Simulation summary

| formula | space group | case | functional | max. atomic spin moment m_s [Bohr magnetons] |
|---|---|---|---|---|
| (010) Na₂CuF₄ surface | P2₁/c, No. 14 | 4.6 Å thick film | GGA-PBEsol | 0.674 |
| CrBr₃ | - | freestanding sheet | HSE | 2.915 |
| LaBi₂FeO₆ | R3, No. 146 | - | WC | 3.952 |
| RbLiO | P63/mmc | Pb substituting for Li, 1 in 8 | GGA-PBEsol | 0.577 |